{"compound": "MgB2GeO6", "space_group": "R-3, no. 148", "system": "neutral Va_B, 40-atom cell", "method": "GGA-PBEsol", "net spin moment of the cell [μB]": 3, "largest spin moment on one atom [μB]": 0.760}
{"compound": "CaAg2O4", "space_group": "I4_1/a, no. 88", "system": "Pd_Ag, 1 in 8", "method": "DFT-LDA", "net spin moment of the cell [μB]": 0.999, "largest spin moment on one atom [μB]": 0.416}